Calculated properties

At the PBEsol level, an YTlGeBr6(11-20) slab [P312, trigonal] (t_film = 7.2 Å) shows an ionization potential of 6.6 eV.
At the HSE06 level, ordered Zr0.5Ti0.5Fe [P4/mmm, tetragonal] shows a density of states within about 0.2 eV of the Fermi level of 0.163 states/eV per atom and a mean Fermi velocity of 5.474 10⁵ m/s.